First-principles data

Crystal & Symmetry & measured & Functional & Formation energy [eV per atom] \\
\hline
Si$_5$O$_6$N$_4$H$_4$ & I-4, no. 82 & - & r2SCAN+rVV10 & -1.83 \\
cubic CsFeO$_2$ & - & - & HSE & -1.73 \\
V$_8$O$_{19}$ & P1, no. 1 & - & r²SCAN & -2.48 \\
LuCoC & P42/mmc & - & GGA-PBEsol & -0.38 \\
rock-salt LiBr & Fm-3m, no. 225 & formation enthalpy -83.9 kcal/mol (NaCl type, 298 K) & r2SCAN+rVV10 & -1.74 \\
PtWO$_4$ & Cmmm, no. 65 & - & HSE & -1.34 \\
YNb$_3$C$_3$ & P-3m1, no. 164 & - & r²SCAN & -0.56 \\
W$_5$AuBi & R3m, no. 160 & - & r²SCAN & 0.67 \\